Simulation summary

formula, symmetry, theory, remark, excess enthalpy over a mechanical mixture of P4/mbm CsPbBr3 and P4/mbm CsSnBr3 [meV per atom]
Cs4SnPb3Br12, #87, DFT (LDA), doubtful: it includes the strain energy of another functional's geometry, 0.629